First-principles data

Crystal & Case & Theory & Remark & per-cell infrared absorption intensity for light polarized normal to the surface [km/mol] \\
\hline
clean Si(111)-2×2 with adatoms & band of the symmetric B-H stretch of BH2 bonded to Si (one mode per cell) at the reacting site after the step BH3(g) → BH2* + H* (at an adatom and the nearest rest atom (bare Si and bare Si)), 1.5 nm² cell & PBEsol & not checked against measurements; the product may have lower forms & 8.2 \\
amorphous SiO$_2$ with a surface OH density of 4.1 nm⁻² & band of the O-H stretch of OH bonded to Si (2 modes per cell) at the reacting site before the step O-H* + SiCl4 → O-SiCl3* + HCl, 1.5 nm² cell & r2SCAN+rVV10 & not checked against measurements; one small patch, and a learned potential made the glass & 65 \\